Computed values

Q: What does r2SCAN+rVV10 give for Gd- and F-doped o-HfO₂ (Pca2₁), Gd on 6.25% of cation sites and F on 3.12% of anion sites (unstressed, a single quasi-random Hf₃₀Gd₂O₆₂F₂ supercell, uniform P reversal in which polar and spacer layers trade places)?
A: The mean anion travel with respect to the cation sublattice is 0.557 angstrom and the mean effective charge of an anion over its switching displacement is -1.90 e.

Task: estimate the r2SCAN result for Ca-substituted InP (F-43m, In-site dopant fraction 6.25%, dopant concentration 1.2×10²¹ cm⁻³) (periodic impurities in the neutral charge state, lattice vectors from r2SCAN+rVV10 before doping) (remark: the same calculation in HSE06 missed its lab check).
Answer: change in conductivity effective mass on including SOC (pristine host, rigid-band model, same hole density) 4 %

Task: estimate the r2SCAN on HSE06 geometries result for a W dopant on a Ti site in tetragonal TiSrO₃ (I4/mcm) (charge +1, spin 1/2, about C1 symmetry, nucleus: O with 1 W at 1.94 Å, 1 Ti at 2.03 Å and 2 Sr at 2.73 to 2.77 Å, 1.94 Å from the atom with the most spin) (remark: some of the distortion may be the host's own).
Answer: CQ(¹⁷O) -1.39 MHz and Voronoi spin population of the atom 0.029 electrons

Task: estimate the r2SCAN result for a Ga atom (with a share of the trapped electrons; neighbours O at 1.86, 1.90 and 1.94 Å; nearest metal Ga at 2.46 Å; 1.56 Å from the defect) at an O vacancy (charge 0; the missing O was bonded to 3 Ga and 1 Zn; nearest metals Ga at 1.6 Å, Ga at 1.8 Å, Ga at 2.1 Å, Zn at 2.7 Å and Ga at 3.5 Å) in amorphous Ga-Zn-O with Ga:Zn = 5:1 (remark: not checked against measurements; a learned potential made the glass; with the core hole its sign may differ).
Answer: initial-state chemical shift of the Ga 1s binding energy from its mean in the defect-free film 0.06 eV and change in the atom's initial-state Ga 1s binding energy on introducing the defect -0.05 eV